First-principles data

## NbMnNiPt (Pmmm)
r²SCAN results
local magnetic moment on Nb: -0.79 μ_B
local magnetic moment on Mn: 3.06 μ_B